Hf$_6$N$_5$ (space group C2/m)
functional: SOGGA
density of states within about 0.4 eV of the Fermi level: 0.344 states/eV per atom

TiWRu$_3$Co$_3$ (space group P$\bar{4}$m2), zirconium-for-titanium substitution, 1 in 4
functional: r²SCAN
lattice constant a: 3.721 Å
lattice constant c: 7.423 Å
mean distance from the doped site to its 12 nearest neighbours: 2.719 Å
change in volume per atom: 1.310 %

Ta$_2$NbSbO$_{10}$ (space group Pm)
functional: PBEsol
static dielectric constant: 13.0

Zr$_5$Pt$_3$ (space group P$\bar{4}$m2)
functional: PBEsol
volume: 18.6 Å³ per atom

U$_2$Ir$_2$In (space group P4/mbm)
functional: HISS
density of states within about 0.4 eV of the Fermi level: 0.514 states/eV per atom
spin polarisation near the Fermi level: 14.74 %
largest spin moment on one atom: 1.916 μB

RuCo$_2$Ni$_2$ (100) surface (space group C2/m), 7.2 Å film
functional: PBEsol+DMFT
computed band gap: 0.00 eV

Ba$_3$Sc$_2$TaO$_9$ (space group P$\bar{3}$m1), neutral tantalum interstitial, 30-atom cell
functional: r2SCAN+SOC
density of states within about 0.4 eV of the Fermi level: 0.097 states/eV per atom

HfSn$_4$S$_3$Se$_7$ (space group P3m1)
functional: r2SCAN+rVV10
computed widest gap near the Fermi level: 0.475 eV
computed gap between filled and empty levels: 0.475 eV

Ga$_3$AlPN$_2$As (space group Pm)
functional: r²SCAN
shear modulus (Hill average): 69.54 GPa
Young's modulus (Hill average): 175.3 GPa
energy of mixing from Ga3AlP3As and Ga3AlN3As in the Pm structure: 23.15 meV/atom
Poisson's ratio (Hill average): 0.260
Vickers hardness (empirical estimate): 10.50 GPa
longitudinal speed of sound in a polycrystal: 6.620 km/s

Pd$_3$In$_2$S$_2$ (space group R$\bar{3}$m), neutral sulfur vacancy, 28-atom cell, from the pure elements
functional: HSE06
remark: doubtful: it includes the strain energy of another functional's geometry
formation energy: 1.85 eV

AgBiSnS$_4$ (space group Imma), gallium-for-tin substitution, 1 in 4
functional: r2SCAN+D3(BJ)-ATM
computed widest gap near the Fermi level: 0.426 eV
computed gap between filled and empty levels: 0.000 eV

NiAg$_2$Cu$_4$ (space group Cm)
functional: PBEsol
density of states within about 0.4 eV of the Fermi level: 0.450 states/eV per atom

Co$_4$Pd$_3$Mn$_2$ (space group C2/m)
functional: HSE06
remark: doubtful: it includes the strain energy of another functional's geometry
formation energy: -0.21 eV per atom

V$_4$CrCo (space group P4/mmm)
functional: PBEsol
elastic constant C33: 361.2 GPa
elastic constant C44: 55.58 GPa
Poisson's ratio (Hill average): 0.364
longitudinal speed of sound in a polycrystal: 6.667 km/s
transverse speed of sound in a polycrystal: 3.086 km/s
elastic Debye temperature: 451.3 K

BaInGa2Ge (space group C2), (100) surface, 7.2 Å film
functional: HISS+SOC
remark: doubtful: it includes the strain energy of another functional's geometry
surface energy: 0.50 J/m²

TiRuRhZn (space group F$\bar{4}$3m)
functional: PET-OMat-S (machine-learned potential)
volume: 14.2 Å³ per atom

Hf6PtIn2 (space group P-62m), neutral Hf-on-In antisite, 27-atom cell, from the pure elements
functional: optB88-vdW
remark: doubtful: it includes the strain energy of another functional's geometry
formation energy: 0.41 eV

CoNiAs (110) surface (space group F$\bar{4}$3m), 7.6 Å film
functional: r2SCAN+rVV10
surface energy: 1.80 J/m²

CaV$_2$O$_5$ (space group P2$_1$/m), phosphorus-for-oxygen substitution (next to 3 V), 1 in 20
functional: r²SCAN
net spin moment of the cell: 1 μB
largest spin moment on one atom: 0.771 μB

TaNbNi (100) surface (space group Fddd), 3.8 Å film
functional: r²SCAN
remark: doubtful: the average over energy may be far from the value at the Fermi level itself, and can even change the other way
density of states within about 0.2 eV of the Fermi level: 1.194 states/eV per atom

Pd3Ag (space group Pm-3m), (111) surface, 11.3 Å film
functional: r²SCAN
surface energy: 1.37 J/m²

MnB$_4$ (space group Pnnm)
functional: TPSS
density of states within about 0.4 eV of the Fermi level: 0.173 states/eV per atom
spin polarisation near the Fermi level: -14.69 %
largest spin moment on one atom: 0.612 μB

Ti$_3$Au$_4$ (100) surface (space group I4/mmm), 8.4 Å film
functional: PBEsol
computed band gap: 0.00 eV

fergusonite LuTaO$_4$ (space group C2/c)
functional: r²SCAN
remark: doubtful
electron effective mass: 1.63 electron masses